{"formula": "Cs3OsH7", "sg": "Fmm2", "xc": "r²SCAN", "NN Os–H separation [angstrom]": 1.66, "NN Cs–H separation [angstrom]": 2.88}
{"formula": "FePd6Pt2", "sg": "P4_2/mnm, tetragonal", "xc": "r²SCAN", "NN Fe–Pt separation [angstrom]": 2.70, "NN Pd–Pt separation [angstrom]": 2.70, "NN Fe–Pd separation [angstrom]": 2.73}
{"formula": "C15H15NO5", "sg": "P-1, triclinic", "xc": "r²SCAN+rVV10", "NN H–O separation [angstrom]": 0.98, "NN H–N separation [angstrom]": 1.03, "NN C–H separation [angstrom]": 1.08, "NN C–O separation [angstrom]": 1.25, "NN C–C separation [angstrom]": 1.37}
{"formula": "Ni3TeO6", "sg": "R-3, rhombohedral", "xc": "r²SCAN+U", "NN Te–O separation [angstrom]": 1.93, "NN Ni–O separation [angstrom]": 2.02}
{"formula": "Zr6AuGa", "sg": "Pm-3, cubic", "xc": "r²SCAN", "NN Zr–Zr separation [angstrom]": 2.73, "NN Zr–Au separation [angstrom]": 3.07, "NN Zr–Ga separation [angstrom]": 3.07}
{"formula": "K4(O2)3", "sg": "Cc, monoclinic", "xc": "r²SCAN", "NN O–O separation [angstrom]": 1.38, "NN K–O separation [angstrom]": 2.66}
{"formula": "HgI2Cl", "sg": "P1, triclinic", "xc": "r²SCAN+rVV10", "NN Hg–Cl separation [angstrom]": 2.34, "NN Hg–I separation [angstrom]": 2.61, "NN I–I separation [angstrom]": 2.77}
{"formula": "TlHIBr", "sg": "R3m", "xc": "r²SCAN+rVV10", "NN H–Br separation [angstrom]": 1.54, "NN H–I separation [angstrom]": 2.13, "NN Tl–I separation [angstrom]": 3.39}
{"formula": "Zr2P3S", "sg": "P4mm, tetragonal", "xc": "r²SCAN", "NN P–P separation [angstrom]": 2.55, "NN Zr–S separation [angstrom]": 2.69, "NN Zr–P separation [angstrom]": 2.70}
{"formula": "Zr3Co5B2", "sg": "P4/mbm, tetragonal", "xc": "r²SCAN", "NN Co–B separation [angstrom]": 2.10, "NN Zr–B separation [angstrom]": 2.65, "NN Zr–Co separation [angstrom]": 2.66}
{"formula": "ScNi4B4", "sg": "P42/nmc", "xc": "r²SCAN", "NN B–B separation [angstrom]": 1.72, "NN Ni–B separation [angstrom]": 2.05, "NN Sc–Ni separation [angstrom]": 2.79}
{"formula": "Pd6GeBi2", "sg": "Immm, orthorhombic", "xc": "r²SCAN", "NN Pd–Ge separation [angstrom]": 2.46, "NN Pd–Bi separation [angstrom]": 2.75}
{"formula": "IrB3", "sg": "P-6m2, hexagonal", "xc": "r²SCAN", "NN B–B separation [angstrom]": 1.59, "NN Ir–B separation [angstrom]": 2.26}
{"formula": "CsUSe3", "sg": "Pm-3m, cubic", "xc": "r²SCAN+rVV10", "NN U–Se separation [angstrom]": 2.73, "NN Cs–Se separation [angstrom]": 3.86}
{"formula": "Ca3Cr2Si3O12", "sg": "Ia-3d", "xc": "r²SCAN+U", "NN Si–O separation [angstrom]": 1.64, "NN Cr–O separation [angstrom]": 2.00, "NN Ca–O separation [angstrom]": 2.35}
{"formula": "LiPaO3", "sg": "Pnma", "xc": "r²SCAN", "NN Li–O separation [angstrom]": 2.00, "NN Pa–O separation [angstrom]": 2.16}